## cubic perovskite BaTiO3, +3.6% shear strain between [001] and [110]
mBJ results
theoretical bandgap: 2.52 eV
measured: unstrained BaTiO3 (Pm-3m): band gap = 3.41 eV (thermal gap from high-temperature equilibrium conductivity (above 600 C), conductivity minimum vs PO2)

## α-LiAlO2 (space group R-3m, rhombohedral)
HSE06@PBE results
theoretical bandgap: 8.70 eV

## Ca2MgHgN2I2 (space group Cmm2, orthorhombic)
HSE06@PBE results
theoretical bandgap: 1.91 eV

## BN (space group P63/mmc, hexagonal)
PBE0 results
theoretical bandgap: 5.65 eV
measured: band gap = 6.1 eV (h-BN)